hydroxylated m-HfO2(-111) slab with 2.3 singly coordinated and 2.3 bridge-bonded OH groups per nm² of surface, Cl atom (in Cl4W; bonded to W, and to Hf of the surface; Cl-W 2.44 Å, Cl-surface Hf 2.73 Å; one of 2 alike) of the adsorbed product of the step O-H* + WCl5 → O-WCl4* + HCl, coverage 0.76 per nm² / PBEsol ΔSCF on r2SCAN+rVV10 geometries (remark: not checked against measurements; the product may have lower forms) / Cl 2p3/2 core-level shift (CLS) from the line of Cl bound to H in gas-phase HCl: -3.43 eV